At the r²SCAN level, Bi9Zn2Br9 (P321) shows a D_calc of 5.60 g cm⁻³, an E_hull (compound itself excluded from the hull) of 85 meV/atom and a cohesive energy of 2.28 eV atom⁻¹.